Calculated properties

| compound | symmetry | system | functional | calculated bandgap energy [eV] |
|---|---|---|---|---|
| F2N2SiZr | - | (010) film, about 7 Å thick (on the ordered crystal's own axes), with Br for the outermost F | LDA | 2.74 |
| AuYZn4 | P6/mmm | (11-20)-oriented surface, 4.4 Å film | PBE | 0.00 |